SnBaSi2O6 [Cmcm, #63]; r2SCAN; 5p-projected electron count per Ba site in the occupied bands: 5.9; centroid of the occupied Ba 5p PDOS (E_VBM = 0): -11.17 eV; 5s-projected electron count per Sn site in the occupied bands: 1.6; centroid of the occupied Sn 5s PDOS (E_VBM = 0): -3.54 eV; 5p-projected electron count per Sn site in the occupied bands: 1.2; centroid of the occupied Sn 5p PDOS (E_VBM = 0): -2.80 eV
Rh3Sc2Y [P4/mmm, #123]; r2SCAN; 4d-projected electron count per Y site in the occupied bands: 2.1; barycentre of the filled part of the Y 4d band referenced to the Fermi energy: -2.66 eV; 3d-projected electron count per Sc site in the occupied bands: 1.7; barycentre of the filled part of the Sc 3d band referenced to the Fermi energy: -2.66 eV; 4d-projected electron count per Rh site in the occupied bands: 8.4; barycentre of the filled part of the Rh 4d band referenced to the Fermi energy: -2.77 eV
Rh2Fe2Cr [C2/c, #15]; r2SCAN; 3d-projected electron count per Cr site in the occupied bands: 4.9; barycentre of the filled part of the Cr 3d band referenced to the Fermi energy: -2.54 eV; 3d-projected electron count per Fe site in the occupied bands: 6.5; barycentre of the filled part of the Fe 3d band referenced to the Fermi energy: -3.27 eV; 4d-projected electron count per Rh site in the occupied bands: 8.4; barycentre of the filled part of the Rh 4d band referenced to the Fermi energy: -3.00 eV
PbBaNa2Br6 [R3, #146]; r2SCAN+rVV10; 5p-projected electron count per Ba site in the occupied bands: 6.0; centroid of the occupied Ba 5p PDOS (E_VBM = 0): -11.50 eV; 6s-projected electron count per Pb site in the occupied bands: 2.0; centroid of the occupied Pb 6s PDOS (E_VBM = 0): -6.20 eV; 6p-projected electron count per Pb site in the occupied bands: 1.3; 4p-projected electron count per Br site in the occupied bands: 5.6
Bi2Y2O7 [Fd-3m, #227]; r2SCAN; 4d-projected electron count per Y site in the occupied bands: 1.1; barycentre of the filled part of the Y 4d band referenced to the Fermi energy: -3.99 eV; 6s-projected electron count per Bi site in the occupied bands: 1.4; barycentre of the filled part of the Bi 6s band referenced to the Fermi energy: -9.26 eV; 6p-projected electron count per Bi site in the occupied bands: 1.2; barycentre of the filled part of the Bi 6p band referenced to the Fermi energy: -5.41 eV
InTiRh2 [Fm-3m, #225]; r2SCAN; 4d-projected electron count per Rh site in the occupied bands: 8.4; barycentre of the filled part of the Rh 4d band referenced to the Fermi energy: -3.15 eV; 3d-projected electron count per Ti site in the occupied bands: 2.7; barycentre of the filled part of the Ti 3d band referenced to the Fermi energy: -2.83 eV; 5s-projected electron count per In site in the occupied bands: 1.1; barycentre of the filled part of the In 5s band referenced to the Fermi energy: -7.14 eV
AlZnBa [Cmcm, #63]; r2SCAN+rVV10; 5p-projected electron count per Ba site in the occupied bands: 6.0; barycentre of the filled part of the Ba 5p band referenced to the Fermi energy: -14.11 eV; 3d-projected electron count per Zn site in the occupied bands: 10; barycentre of the filled part of the Zn 3d band referenced to the Fermi energy: -7.42 eV; 3p-projected electron count per Al site in the occupied bands: 2.9; barycentre of the filled part of the Al 3p band referenced to the Fermi energy: -2.84 eV
CH6Br3MnP [P1]; r2SCAN+rVV10; 3d-projected electron count per Mn site in the occupied bands: 5.3; centroid of the occupied Mn 3d PDOS (E_VBM = 0): -2.33 eV; 2p-projected electron count per C site in the occupied bands: 3.6; 3p-projected electron count per P site in the occupied bands: 2.9; 1s-projected electron count per H site in the occupied bands: 0.7; centroid of the occupied H 1s PDOS (E_VBM = 0): -6.39 eV
Fe3ZnCs2F12 [C2/m, #12]; r2SCAN+U; 2p-projected electron count per F site in the occupied bands: 5.7; centroid of the occupied F 2p PDOS (E_VBM = 0): -5.36 eV
Ni6Mg2BC [Fm-3m, #225]; r2SCAN; 3d-projected electron count per Ni site in the occupied bands: 8.9; barycentre of the filled part of the Ni 3d band referenced to the Fermi energy: -2.24 eV; 2p-projected electron count per B site in the occupied bands: 3.0; barycentre of the filled part of the B 2p band referenced to the Fermi energy: -4.64 eV; 2p-projected electron count per C site in the occupied bands: 3.6; barycentre of the filled part of the C 2p band referenced to the Fermi energy: -5.90 eV
CaSe2O5 [Pbca, #61]; r2SCAN; 4p-projected electron count per Se site in the occupied bands: 2.1; centroid of the occupied Se 4p PDOS (E_VBM = 0): -4.78 eV; 2p-projected electron count per O site in the occupied bands: 4.9; centroid of the occupied O 2p PDOS (E_VBM = 0): -2.57 eV
V3SBr4Cl3 [Cm]; r2SCAN+U+rVV10; 3p-projected electron count per Cl site in the occupied bands: 5.4; centroid of the occupied Cl 3p PDOS (E_VBM = 0): -3.12 eV
Cr2BaK2O8 [R-3m, #166]; r2SCAN; 3p-projected electron count per K site in the occupied bands: 6.0; centroid of the occupied K 3p PDOS (E_VBM = 0): -10.82 eV; 5p-projected electron count per Ba site in the occupied bands: 5.9; centroid of the occupied Ba 5p PDOS (E_VBM = 0): -9.90 eV; 3d-projected electron count per Cr site in the occupied bands: 3.9; centroid of the occupied Cr 3d PDOS (E_VBM = 0): -3.34 eV
GaIn2La5 [Pbam, #55]; r2SCAN; 5d-projected electron count per La site in the occupied bands: 2.2; barycentre of the filled part of the La 5d band referenced to the Fermi energy: -1.36 eV; 4f-projected electron count per La site in the occupied bands: 0.1; barycentre of the filled part of the La 4f band referenced to the Fermi energy: -0.79 eV; 5s-projected electron count per In site in the occupied bands: 1.2; barycentre of the filled part of the In 5s band referenced to the Fermi energy: -5.15 eV
Rb2AsCl5 [I4mm, #107]; r2SCAN+rVV10; 4p-projected electron count per Rb site in the occupied bands: 6.0; centroid of the occupied Rb 4p PDOS (E_VBM = 0): -9.18 eV; 4s-projected electron count per As site in the occupied bands: 1.9; centroid of the occupied As 4s PDOS (E_VBM = 0): -9.26 eV; 4p-projected electron count per As site in the occupied bands: 2.3; 3p-projected electron count per Cl site in the occupied bands: 5.5
C12H2AgCl2N4 [P2/c, #13]; r2SCAN+rVV10; 1s-projected electron count per H site in the occupied bands: 0.6; barycentre of the filled part of the H 1s band referenced to the Fermi energy: -6.83 eV; 3p-projected electron count per Cl site in the occupied bands: 5.0; barycentre of the filled part of the Cl 3p band referenced to the Fermi energy: -4.40 eV